| Crystal | Symmetry | Case | Theory | Remark | Result |
|---|---|---|---|---|---|
| the reaction N2H4* → NH2NH* + H* on Mo(110) precovered with 1.7 C6H6 per nm² | - | 1.75 nm² cell | harmonic transition-state theory on r2SCAN+rVV10//rev-vdW-DF2 | the same calculation in rev-vdW-DF2 missed its lab check on clean surfaces' barriers | lg(k_fwd/s⁻¹) at 200 °C 9.1; lg(k_fwd/s⁻¹) at 300 °C 9.7; lg(k_fwd/s⁻¹) at 400 °C 10.2; log₁₀(k_−1/s⁻¹), reverse step, per site with θ = 1 for each reacting adsorbate, T = 300 °C -3.3 |
| monoclinic HfO2 | P2_1/c | tungsten-sulfur pair (W_Hf–S_O), charge +1, spin 1/2, on the O site with 4 Hf at a mean 2.20 Å, about C1 symmetry, nucleus: Hf with 7 O at 2.05 to 2.24 Å, 3.42 Å from the atom with the most spin | DD-PBE0 on HSE06 geometries | - | local spin population from Voronoi analysis 0.006 electrons |
| indium zinc oxide (amorphous, 1 In per 3 Zn) | - | O atom (bonded to 1 In and 3 Zn; 2.35 Å from the defect) at an O vacancy with one H 2.1 Å away (charge -1; as H on metal; the missing O was bonded to 2 In and 2 Zn; the metals nearest to the vacant site are Zn at 1.7 Å, In at 2.0 Å, Zn at 2.3 Å, In at 2.6 Å and Zn at 2.6 Å) | HSE06 on r2SCAN geometries | such values missed their lab check; a learned potential made the glass; it may ionize in a larger cell; metals trap two of the electrons, and in HSE06 such forms are almost never as stable as charge +1 | C_Q(¹⁷O) 2.47 MHz |
| bare (110) surface of RuO2 | - | ordered monolayer of the alcohol C12H26O (R-OH → RO* + H*, R = dodecyl, H* on a surface anion), 5.1 molecules/nm², 2 per cell | BEEF-vdW on rev-vdW-DF2 geometries | not checked against measurements; r2SCAN+rVV10's magnetism here may be an artefact | substrate workfunction (WF) before SAM deposition 5.78 eV |
| distorted, bare (100) slab of cubic TaN | - | C atom (bonded to 2 H, N and C; one of 4 alike) of intact adsorbed SiH2(NEt2)2, surface concentration Γ = 0.65 nm⁻² | r2SCAN ΔSCF on r2SCAN+rVV10 geometries | not checked against measurements; the thin slab distorts; the surface is metastable, as it has a lower form; the slab is probably too thin, so it may be 0.4 eV off; the hole is probably overscreened in this small cell | core-level C 1s binding-energy shift (relative to C bonded to 2 H, N and C in gaseous SiH2(NEt2)2, after adding the adsorbate-free surface's work function) -1.05 eV; final-state (screening) part of the C 1s shift (relative to C bonded to 2 H, N and C in gaseous SiH2(NEt2)2, after adding the adsorbate-free surface's work function) -1.88 eV |
| NiAl3 intermetallic | Pnma | cementite-type structure, axes c < a < b, in tension along [010], other stresses relaxed | r2SCAN | past the first instability in r2SCAN | spacing of the Al-Al neighbours stretched most by the load at 12.5% strain in tension 3.453 Å; spacing of the Al-Al neighbours stretched most by the load at 13.5% strain in tension 3.506 Å; spacing of the Al-Al neighbours stretched most by the load at 15% strain in tension 3.591 Å; spacing of the Al-Al neighbours stretched most by the load at 17.5% strain in tension 3.715 Å |
| alpha-quartz SiO2 | - | mercury on the silicon site (Hg_Si), charge +1, spin 3/2, about C1 symmetry, nucleus: Hg with 2 O at 1.93 to 1.98 Å, part of the defect, 2.49 Å from the atom with the most spin | PBEsol on HSE06 geometries | a lower, rearranged state exists; the ground state is unsure; the isotropic part lacks core polarization | ¹⁹⁹Hg isotropic hyperfine parameter a 583 MHz; anisotropic ¹⁹⁹Hg hyperfine constant b (A∥ = a + 2b) -22.1 MHz |
| silicon nitride wet-etch step in which water, aided by NH3, cleaves the Si-N bond of the model cluster Si(NHSiH3)2(NH2)-NHSiH3 in aqueous solution | - | explicit solvation by 3 further H2O, 1 mol dm⁻³ etchant, by an associative mechanism | r2SCAN-D4/SMD//B3LYP-D4 | this method missed its lab check | relative Gibbs energy of the pre-reactive complex (25 °C, separated reactants as zero) 15.5 kJ mol⁻¹; Gibbs free energy difference ΔG at 25 °C of transition state 1 (Si-O formation accompanied by H transfer) with respect to the sum of the isolated reactants 51.5 kJ mol⁻¹; G_rel of the 1st intermediate (adduct, T = 25 °C, referenced to separated reactants) 55.4 kJ mol⁻¹; free energy of the hydrogen-transfer transition state TS2 with respect to the isolated reactants at 25 °C 50.1 kJ mol⁻¹; relative Gibbs energy of the adduct INT2 (25 °C, separated reactants as zero) 5.0 kJ mol⁻¹; relative Gibbs energy of the third transition state (hydrogen transfer, 25 °C, separated reactants = 0) 48.3 kJ mol⁻¹ |
| gallium aluminum phosphide GaAl3P4 | P-43m | oxygen at an interstitial site (O_i), ordered compound, μi set to the pure elements | HSE06 | a lower state may be missing; not checked against measurements | E_form (EF at midgap) -1.63 eV; preferred defect charge q with the electron chemical potential at mid-gap 0.00 e; energy of formation for net charge 0 with the electron chemical potential at the VBM -1.63 eV; energy of formation for net charge -2 with the electron chemical potential at the VBM 1.72 eV |
| uncovered (10-10) surface of hexagonal wurtzite-type ZnO | - | ordered monolayer of the phosphonic acid C10H6F17O3P (R-PO(OH)2 → RPO3H* + H*, R = 1H,1H,2H,2H-perfluorodecyl, H* on a surface anion), 2.98 molecules/nm², 1 per cell | r2SCAN+rVV10 on rev-vdW-DF2 geometries | this kind of calculation missed its lab check; such changes were mostly too negative | change in work function after coating, taken as the vacuum-level step with band bending neglected 1.26 eV |
| InP | F-43m | ordered alloy with S on 1 of 8 P sites, neutral In8P7S cell of symmetry F-43m, in tension along [111], other stresses relaxed | r2SCAN | - | d_min(In–S) at peak stress (neighbor pairs of the unstrained lattice) 2.61 Å; max. In-S interatomic distance at max. stress (zero-strain neighbor list) 3.31 Å; d_min(In–P) at peak stress (neighbor pairs of the unstrained lattice) 2.54 Å; max. In-P interatomic distance at max. stress (zero-strain neighbor list) 2.85 Å |
| 4H-SiC | - | oxygen-silicon pair (O_i–Si_C), at a cubic (k) C lattice site, total spin moment 1 μB in the +1 charge state and 0 μB in the 0 charge state | DD-r2SCAN + one-dimensional multiphonon theory with HSE06 coupling | one charge is never the lowest (negative U); from an extrapolated curve; depends on where the coupling is taken; such values missed their lab check badly, and real capture can be far faster | hole capture cross section by direct multiphonon emission at 300 K for the defect in charge state 0 8.4e-16 cm² |
| rhodium silicide RhSi | Pnma | Ar_i migration, host Si pushed off its site and replaced by Ar in the relaxed initial state | PBEsol on rescaled r2SCAN geometries | not checked against measurements; the small cell strains the interstitial, raising its energy; the small cell strains the saddle, raising its energy; a lower path may have been missed | Em along [010] (no ZPE) 1.58 eV; ZPE-corrected migration barrier in the [010] direction (ZPE from r2SCAN) 1.57 eV |
| cobalt silicide CoSi2 | Fm-3m | random substitution of silicon by sulfur, Si-site fraction 4%, overall site fraction 2.9/100, no phonons, direction-averaged | PBEsol + Kubo-Greenwood | the extrapolation to zero broadening is over 20% unsure | residual (zero-temperature) resistivity 11.2 micro-ohm cm; residual resistivity per unit defect concentration 3.9 μΩ cm per % of sites |
| Al8SbAs7 | F-43m | zirconium on the aluminum site (Zr_Al), ordered alloy, 16e site, 4 As neighbours at a mean 2.48 Å | r2SCAN with HSE06 band edges + a polaron self-interaction correction | such peaks were too low in GaN; this method missed its lab check on levels | luminescence peak if a centre of charge 0 captures a hole radiatively 1.04 eV |
| Sr-doped antipolar orthorhombic Pbca Hf0.5Zr0.5O2 with 6.25% Sr on the cation sites and 3.12% charge-compensating O vacancies on the O sites | - | 0% biaxial strain relative to the polar phase's (111) plane, lowest-energy orientation for this phase, one Hf15Zr15Sr2O62 SQS cell | r2SCAN | not checked against measurements | energy relative to the polar orthorhombic Pca2_1 film -19.1 meV per formula unit |
| grain-boundary diffusion of Sn along the (11-21)[1-100] symmetric tilt boundary of hcp Ru | - | - | r2SCAN | this method missed its lab check | migration energy of the substitutional tin–ruthenium vacancy complex along [1-100] 1.91 eV; migration energy of the substitutional tin–ruthenium vacancy complex along [11-2-6] 1.91 eV |
| PbF2(111) in the β phase | - | reaction Pb(HCOO)2* → Pb vacancy + Pb(HCOO)2(g) at a top Pb atom (originally bonded to 7 F), in-plane supercell area: 1.35 nm2 | HSE06-D3(BJ)//r2SCAN+rVV10 | not checked against measurements; may include a rearrangement of the surface; the vacancy's form may be peculiar to r2SCAN+rVV10 | energy change on desorption of the etch product 2.53 eV |
| β-Si3N4(10-10) with 4.5 NH2 and 4.5 NH per nm² | - | etch step (*N)3SiF + H2O(g) → (*N)2SiF(OH) + *NH (H2O breaking the Si-N back bond), 1.32 nm² cell | r2SCAN+rVV10 | - | highest occupied orbital energy of the initial slab on the absolute vacuum scale -5.01 eV; position of the slab's lowest empty level prior to reaction, with the vacuum level set to zero -0.74 eV |
| nickel silicide NiSi2 | Fm-3m | vacancy-mediated chromium diffusion, substituting for Ni, as a complex with a vacant Ni site | r2SCAN | - | Bader atomic charge of chromium in the transition-state configuration 0.66 e; μ(Cr) at the transition state 2.96 Bohr magnetons; transition-state relaxation volume 7.5 Å³; nearest chromium-silicon distance at the transition state 2.30 Å; nearest chromium-nickel distance at the transition state 2.60 Å |
| the reaction CH3CH* → CH2CH* + H* on Al/Cu-terminated η2-CuAl(001) (axes b < c < a) | - | - | harmonic transition-state theory on RPBE//rev-vdW-DF2 | - | lg(k_fwd/s⁻¹) at 200 °C 0.9; lg(k_fwd/s⁻¹) at 300 °C 3.0; lg(k_fwd/s⁻¹) at 400 °C 4.5; log₁₀(k_−1/s⁻¹), reverse step, per site with θ = 1 for each reacting adsorbate, T = 300 °C 7.2 |
| amorphous multicomponent oxide with In, Ga and Zn cations in a mole ratio of 2:1:2 | - | O atom (bonded to 1 In, 2 Ga and 1 Zn; 2.93 Å from the defect) at an O vacancy holding two H (charge +2; as one H on metal and a hydroxyl; the missing O was bonded to 1 In, 1 Ga and 1 Zn; nearest metals Ga at 1.7 Å, In at 2.3 Å, Zn at 2.4 Å, In at 3.3 Å and Zn at 3.4 Å) | r2SCAN | not checked against measurements; a learned potential made the glass; without the cell's charged background, about 0.2 eV higher per unit of positive charge; with the core hole its sign may differ | initial-state chemical shift of the O 1s binding energy from its mean in the defect-free film 0.85 eV; O 1s BE shift (initial state only, same atom, defective minus pristine) 0.01 eV |
| glassy InGaZnO4 | - | O atom (bonded to 3 In; 2.67 Å from the defect) at an O vacancy with one H 2.3 Å away (charge +1; as H on metal; the missing O was bonded to 1 In, 1 Ga and 2 Zn; the metals nearest to the vacant site are Ga at 2.0 Å, Zn at 2.2 Å, Zn at 2.4 Å, In at 3.0 Å and Ga at 3.1 Å) | HSE06 on r2SCAN geometries | such values missed their lab check; a learned potential made the glass | C_Q(¹⁷O) 5.19 MHz |
| α-Al2O3 | - | lithium on the aluminum site (Li_Al), overall spin moment 1 μB when the defect charge is +1, 0 μB when it is 0 | r2SCAN | the spin is unsure; such values missed their lab check | accepting-mode phonon energy ħΩ for charge state +1, along the +1/0 configuration coordinate 46 meV; Franck–Condon energy EFC in final charge state 0, from the ground-state geometry of initial charge state +1 1.26 eV; Huang-Rhys parameter for charge state 0, from the relaxed geometry of charge state +1 17; accepting-mode phonon energy ħΩ for charge state 0, along the +1/0 configuration coordinate 63 meV; spectral width of the emission at T = 0 K (e⁻ capture, initial q = +1) 0.80 eV |
| Ta | Im-3m | C occupying an interstitial site at a ⟨100⟩ dislocation of edge character, Burgers vector b = ⟨100⟩, ξ = ⟨011⟩, glide on (011), linear defect density of 1 per 9.3 Å | PBEsol | the same calculation in r2SCAN missed its lab check | binding energy to the dislocation (positive = attractive) 1.03 eV |
| amorphous multicomponent oxide with In, Ga and Zn cations in a mole ratio of 1:4:1 | - | O atom (bonded to 3 Ga; 3.44 Å from the defect) at interstitial H (charge -1; as H on metal; nearest metals Zn at 1.7 Å, Zn at 1.7 Å, Ga at 2.6 Å, Ga at 3.1 Å and In at 3.3 Å) | LAK on r2SCAN geometries | such values missed their lab check; a learned potential made the glass; usually not the lowest form at this charge | C_Q(¹⁷O) 5.76 MHz |
| H-passivated Si(100)-2×1 surface made up of H–Si–Si–H dimers | - | band of the C-H stretch of CH bonded to two C (5 modes per cell) at the reacting site after the step Si-H* + SiPh(OMe)3 → Si-SiPh(OMe)2* + MeOH, slab model with a cell area of 1.2 nm² | rev-vdW-DF2 | the product may have lower forms | intensity-weighted harmonic frequency ΣI_iω_i/ΣI_i 3084 cm⁻¹ |
| HfZrO4 | Pc | Y on Zr's site next to a vacancy of O, on the O site with 1 Hf + 2 Zr neighbours at a mean 2.11 Å, net spin 0 μB at charge -1 and 1 μB at charge -2, in a metastable form at charge -1 | r2SCAN | one charge is never the lowest (negative U); the pair isn't bound at some charges; from an extrapolated curve; such barriers missed their lab check, and real ones can be far lower | classical barrier to electron trapping by the defect in charge state -1, from configuration-coordinate curves 0.18 eV; activation barrier for capture of an electron at charge -1, Marcus model 0.18 eV |
| LaAlO3 with an amorphous structure | - | reaction La-O + CH3OH → La-OCH3 + H-O of one molecule with one La-O bond, reaction at one typical 2.64 Å bond, where the attacked La has 7 O ligands and the departing O binds 2 Al and 1 La at 92° and 113° to that bond | r2SCAN+rVV10 | a learned potential made the glass; other bonds change too; the attacked bond doesn't fully break | ZPE correction to the reaction energy (from the gas-phase molecule and pristine glass) 0.14 eV |
| N diffusion along the coincidence interface of Rh(111) with Si-terminated 3C-SiC(111) | - | periodic interface cell with 4:3 surface cells, 30° between the lattices, SiC strain 0.7% × 0.7% | PBEsol | the same calculation in r2SCAN missed its lab check; an idealized interface | energy of substitutional N above the most favourable N configuration there 1.31 eV; energy of the N interstitial relative to the lowest-energy N configuration there 0.00 eV |
| a Si dangling bond (backed by three Si) with added O near the interface of Al2O3 on Si(001) | - | 0.9 Å into the Si from interface 1, the upper (001) face of Si against Al2O3 | r2SCAN | one site in one model; the site was built around H, so may be tight; a lower structure may be missing; the passivant also bonds to other atoms; not checked against measurements | binding energy of O relative to a free O atom (positive if bound), charge state -1 before and after binding 6.67 eV; oxygen binding energy referenced to the free atom for a Fermi level at the silicon valence band edge (positive when bound) 6.29 eV; O binding energy with respect to the isolated atom, Fermi energy at the centre of the Si band gap (positive if binding is favourable) 6.67 eV; Eb vs. free O atom (EF = EC of Si, positive if bound) 6.67 eV |
| the reactant complex of the gas-phase protolysis WCl2F3 + HF → WClF4 + HCl | - | doublet | r2SCAN-D4//ωB97X-D3(BJ) | not checked against measurements; strong spin-orbit coupling is left out | relative enthalpy ΔH at 298 K (isolated reactants taken as zero) -49.9 kJ mol⁻¹ |